Computed values

At the DFT-r2SCAN level, AlCo2Hf2 (Immm, No. 71) shows a 5d-projected local density of states at the Fermi level per eV per hafnium atom of 0.57, a 3d-projected local density of states at the Fermi level per eV per cobalt atom of 0.51 and a 3p-projected local density of states at the Fermi level per eV per aluminum atom of 0.28.
At the DFT-r2SCAN level, Pd2Ag2Zn (I4/mmm) shows a 4d-projected local density of states at the Fermi level per eV per palladium atom of 0.14, a 4d-projected local density of states at the Fermi level per eV per silver atom of 0.042 and a 3d-projected local density of states at the Fermi level per eV per zinc atom of 0.007.
According to DFT-r2SCAN, AlNi5Sc12 (Immm, No. 71) has a 3d-projected local density of states at the Fermi level per eV per scandium atom of 0.92, a 3d-projected local density of states at the Fermi level per eV per nickel atom of 0.39 and a 3p-projected local density of states at the Fermi level per eV per aluminum atom of 0.36.
According to DFT-r2SCAN, V6CuAl5 (Immm) has a 3d-projected local density of states at the Fermi level per eV per vanadium atom of 0.39, a 3d-projected local density of states at the Fermi level per eV per copper atom of 0.053 and a 3p-projected local density of states at the Fermi level per eV per aluminum atom of 0.085.
According to DFT-r2SCAN, Pb2Ni3S2 (R-3m, No. 166) has a 3d-projected local density of states at the Fermi level per eV per nickel atom of 0.69, a 6s-projected local density of states at the Fermi level per eV per lead atom of 0.090, a 6p-projected local density of states at the Fermi level per eV per lead atom of 0.12 and a 3p-projected local density of states at the Fermi level per eV per sulfur atom of 0.25.
According to DFT-r2SCAN, Rh4Ge3P (Pm, No. 6) has a 4d-projected local density of states at the Fermi level per eV per rhodium atom of 0.28, a 4s-projected local density of states at the Fermi level per eV per germanium atom of 0.026, a 4p-projected local density of states at the Fermi level per eV per germanium atom of 0.17 and a 3p-projected local density of states at the Fermi level per eV per phosphorus atom of 0.15.
At the DFT-r2SCAN level, Al4RuCo3 (P4/mmm, No. 123) shows a 3d-projected local density of states at the Fermi level per eV per cobalt atom of 0.27, a 4d-projected local density of states at the Fermi level per eV per ruthenium atom of 0.58 and a 3p-projected local density of states at the Fermi level per eV per aluminum atom of 0.092.
At the DFT-r2SCAN level, Bi3Zr5S (P63/mcm, No. 193) shows a 4d-projected local density of states at the Fermi level per eV per zirconium atom of 0.70, a 6s-projected local density of states at the Fermi level per eV per bismuth atom of 0.010, a 6p-projected local density of states at the Fermi level per eV per bismuth atom of 0.080 and a 3p-projected local density of states at the Fermi level per eV per sulfur atom of 0.062.
According to DFT-r2SCAN, Y3NiPt8 (Cm) has a 4d-projected local density of states at the Fermi level per eV per yttrium atom of 0.42, a 3d-projected local density of states at the Fermi level per eV per nickel atom of 0.83 and a 5d-projected local density of states at the Fermi level per eV per platinum atom of 0.42.
According to DFT-r2SCAN, Os2NaK3O9 (P63/mmc, No. 194) has a 5d-projected local density of states at the Fermi level per eV per osmium atom of 0.47 and a 2p-projected local density of states at the Fermi level per eV per oxygen atom of 0.10.
At the DFT-r2SCAN level, Ag8Cu (P-31m, No. 162) shows a 3d-projected local density of states at the Fermi level per eV per copper atom of 0.077 and a 4d-projected local density of states at the Fermi level per eV per silver atom of 0.037.
At the DFT-r2SCAN level, FeMn4V5 (P4/mmm, No. 123) shows a 3d-projected local density of states at the Fermi level per eV per vanadium atom of 0.69, a 3d-projected local density of states at the Fermi level per eV per manganese atom of 0.31 and a 3d-projected local density of states at the Fermi level per eV per iron atom of 0.24.